[WC] HfZrN2 (P-3m1), neutral Hf vacancy, 32-atom cell, from the pure elements (remark: doubtful: it includes the strain energy of another functional's geometry): defect formation enthalpy ΔHf = 4.42 eV